Simulation summary

Task: estimate the r2SCAN result for LiVS2 [P-3m1].
Answer: mean atoms-in-molecules (AIM) charge on Li 0.90 e, mean atoms-in-molecules (AIM) charge on V 1.54 e and mean atoms-in-molecules (AIM) charge on S -1.22 e

Q: What does r2SCAN give for La2US5 [Pnma]?
A: The mean atoms-in-molecules (AIM) charge on La is 1.93 e, the mean atoms-in-molecules (AIM) charge on U is 2.14 e and the mean atoms-in-molecules (AIM) charge on S is -1.20 e.

Task: estimate the r2SCAN result for Na3H2At [#139].
Answer: mean atoms-in-molecules (AIM) charge on Na 0.85 e, mean atoms-in-molecules (AIM) charge on H -0.82 e and mean atoms-in-molecules (AIM) charge on At -0.90 e

Q: What does r2SCAN+U give for MgCr4O8 [#166]?
A: The mean atoms-in-molecules (AIM) charge on Mg is 1.76 e, the mean atoms-in-molecules (AIM) charge on Cr is 1.95 e and the mean atoms-in-molecules (AIM) charge on O is -1.20 e.

Q: What does r2SCAN+rVV10 give for Tl4Y3NpS8 [#166]?
A: The mean atoms-in-molecules (AIM) charge on Tl is 0.61 e, the mean atoms-in-molecules (AIM) charge on Y is 2.01 e, the mean atoms-in-molecules (AIM) charge on Np is 1.88 e and the mean atoms-in-molecules (AIM) charge on S is -1.29 e.

Q: What does r2SCAN give for LaScCu2Ga2 [#164]?
A: The mean atoms-in-molecules (AIM) charge on La is 1.52 e, the mean atoms-in-molecules (AIM) charge on Sc is 1.55 e, the mean atoms-in-molecules (AIM) charge on Cu is -0.79 e and the mean atoms-in-molecules (AIM) charge on Ga is -0.74 e.

Task: estimate the r2SCAN+rVV10 result for Ca2NiGa [#160].
Answer: mean atoms-in-molecules (AIM) charge on Ca 1.08 e, mean atoms-in-molecules (AIM) charge on Ni -1.28 e and mean atoms-in-molecules (AIM) charge on Ga -0.88 e

Q: What does r2SCAN give for FePdPt2 [#123]?
A: The mean atoms-in-molecules (AIM) charge on Fe is 0.87 e, the mean atoms-in-molecules (AIM) charge on Pd is 0.07 e and the mean atoms-in-molecules (AIM) charge on Pt is -0.47 e.

Task: estimate the r2SCAN result for Na2BeO2 [#14].
Answer: mean atoms-in-molecules (AIM) charge on Na 0.86 e, mean atoms-in-molecules (AIM) charge on Be 1.73 e and mean atoms-in-molecules (AIM) charge on O -1.72 e

Task: estimate the r2SCAN result for Ag3Bi2SnSe6 [#12].
Answer: mean atoms-in-molecules (AIM) charge on Ag 0.40 e, mean atoms-in-molecules (AIM) charge on Bi 1.10 e, mean atoms-in-molecules (AIM) charge on Sn 1.04 e and mean atoms-in-molecules (AIM) charge on Se -0.74 e

Task: estimate the r2SCAN+U result for Mn3CrP6Te2O24 [#1].
Answer: mean atoms-in-molecules (AIM) charge on Mn 1.71 e, mean atoms-in-molecules (AIM) charge on Cr 2.02 e, mean atoms-in-molecules (AIM) charge on P 3.88 e, mean atoms-in-molecules (AIM) charge on Te 2.57 e and mean atoms-in-molecules (AIM) charge on O -1.48 e

Task: estimate the r2SCAN+rVV10 result for Ba2Ni2Si [R-3m].
Answer: mean atoms-in-molecules (AIM) charge on Ba 0.74 e, mean atoms-in-molecules (AIM) charge on Ni -0.57 e and mean atoms-in-molecules (AIM) charge on Si -0.22 e

Task: estimate the r2SCAN+U result for Cu2Ti3Sb(PO4)6 [#146].
Answer: mean atoms-in-molecules (AIM) charge on Cu 0.82 e, mean atoms-in-molecules (AIM) charge on Ti 2.40 e, mean atoms-in-molecules (AIM) charge on Sb 3.27 e, mean atoms-in-molecules (AIM) charge on P 3.91 e and mean atoms-in-molecules (AIM) charge on O -1.48 e

Q: What does r2SCAN give for TeO3 [#182]?
A: The mean atoms-in-molecules (AIM) charge on Te is 3.52 e and the mean atoms-in-molecules (AIM) charge on O is -1.17 e.

Q: What does r2SCAN give for Ra2LuTaO6 [Fm-3m]?
A: The mean atoms-in-molecules (AIM) charge on Ra is 1.61 e, the mean atoms-in-molecules (AIM) charge on Lu is 2.19 e, the mean atoms-in-molecules (AIM) charge on Ta is 2.98 e and the mean atoms-in-molecules (AIM) charge on O is -1.40 e.

Task: estimate the r2SCAN+rVV10 result for La3P2 [#166].
Answer: mean atoms-in-molecules (AIM) charge on La 1.20 e and mean atoms-in-molecules (AIM) charge on P -1.80 e